orthorhombic InPt$_{4}$(001) surface (space group Imma), t$_{film}$ = 6.9 Å by HISS → D(E) averaged from about 0.2 eV below to about 0.2 eV above E$_{F}$ 0.592 states/eV per atom
monoclinic Si$_{2}$TiV$_{2}$W (space group Pm) by DFT (r2SCAN) → bulk modulus B$_{0}$ 193 GPa
rhombohedral Ba$_{2}$La$_{2}$O$_{12}$W$_{2}$Zn (space group R$\bar{3}$), tantalum-for-tungsten substitution, substitution level 1/4 by DFT (r2SCAN) → total spin moment per cell 0.996 Bohr magnetons, highest spin moment of any atom 0.143 Bohr magnetons
Au3Ag2Zn2 (space group C2/m), (001) surface, 6.3 Å film by DFT (r2SCAN) (remark: doubtful) → D(E) averaged from about 0.2 eV below to about 0.2 eV above E$_{F}$ 0.367 states/eV per atom
monoclinic La$_{3}$Pt$_{8}$Y (space group Cm), nickel-for-platinum substitution (site 1 of 4), substitution level 1/24 by PET-OMat-S (machine-learned potential) → energy of substitution 0.85 eV
rhombohedral GeI$_{2}$La$_{2}$ (space group R$\bar{3}$m), ultrathin sheet, 1 layer thick by r2SCAN+D3(BJ) → electron affinity χ 4.41 eV
tetragonal Na$_{2}$O$_{4}$PTl (space group I$\bar{4}$2m) by DFT (r2SCAN) → electron effective mass 0.67 m0
ZrSnSe4, Ga substituting for Sn in a sheet, 25% Ga by HSE12s → WF 6.66 eV
monoclinic C$_{2}$S$_{3}$SeY$_{8}$ (space group C2/m) by PET-OMAD-S (machine-learned potential) → bulk modulus B$_{0}$ 74 GPa
trigonal S$_{8}$SnTaW$_{2}$ (space group P3m1), neutral tantalum-on-tungsten antisite (site 2 of 2), 36-atom simulation cell by mBEEF → D(E) averaged from about 0.4 eV below to about 0.4 eV above E$_{F}$ 0.288 states/eV per atom
MgY2S3 (space group I4/mmm), (100) surface, 7.6 Å film by r2SCAN+SOC (remark: doubtful: it includes the strain energy of another functional's geometry) → surface formation energy 1.10 J m⁻²
orthorhombic Ga$_{3}$PdSc$_{4}$ (space group Pmm2), tantalum-for-scandium substitution (next to 7 Ga), substitution level 1/16 by r2SCAN+SOC (remark: doubtful: it includes the strain energy of another functional's geometry) → energy of substitution 1.39 eV